Calculated properties

Q: What does DFT (r2SCAN) give for CsV4Sb12 (space group Im-3)?
A: The formation energy is -0.12 eV atom⁻¹.